compound; system; method; remark; standard half-cell reduction potential versus SHE [V]
reduction [MoO2Cl2(OH)(H2O)]⁻ + e⁻ → [MoOCl2(OH)3]²⁻ in water; -; ωB97M-V/SMD//B3LYP-D4 with 12 explicit outer waters; the method's mean absolute error on like measurements is 0.19 V; 0.15
aqueous redox couple [Ni(NH3)6]³⁺/[Ni(NH3)6]²⁺, written as [Ni(NH3)6]³⁺ + e⁻ ⇌ [Ni(NH3)6]²⁺; -; r2SCAN-D4/SMD//B3LYP-D4 with 12 explicit outer waters; the method's mean absolute error on like measurements is 0.30 V; 0.88
the aqueous half-reaction [VOF(H2O)4]⁺ + e⁻ ⇌ [VF(OH)2(H2O)3]; -; ωB97M-V/SMD//B3LYP-D4 with 12 explicit outer waters; the method's mean absolute error on like measurements is 0.19 V; 0.34
half-reaction [PtCl(OH)3(H2O)2](aq) + 2 e⁻ ⇌ [PtCl(OH)3]²⁻(aq) + 2 H2O; -; r2SCAN-D4/SMD//B3LYP-D4 with no outer waters and a literature proton hydration energy; "the same calculation in ωB97M-V/SMD missed its lab check; the method's mean absolute error on like measurements is 0.26 V"; 0.28
the aqueous half-reaction [WOCl(OH)2(H2O)2] + H⁺ + e⁻ ⇌ [WCl(OH)3(H2O)2]; -; r2SCAN-D4/SMD//B3LYP-D4 with no outer waters; "the same calculation in ωB97M-V/SMD missed its lab check; the method's mean absolute error on like measurements is 0.26 V"; -0.86
the aqueous half-reaction [WOF(OH)2(H2O)2] + e⁻ ⇌ [WF(OH)4(H2O)]⁻; -; LC-ωPBE-D3(BJ)/SMD//B3LYP-D4 with no outer waters and a literature proton hydration energy; "the same calculation in ωB97M-V/SMD missed its lab check; the method's mean absolute error on like measurements is 0.44 V"; -1.26
aqueous half-reaction [Cu(C6H5N3)2(H2O)4]²⁺ + e⁻ ⇌ [Cu(C6H5N3)2(H2O)]⁺ + 3 H2O; ligand, in any protonation state: benzotriazole; r2SCAN-D4/SMD//B3LYP-D4 with no outer waters and a literature proton hydration energy; "the same calculation in ωB97M-V/SMD missed its lab check; the method's mean absolute error on like measurements is 0.26 V"; 0.60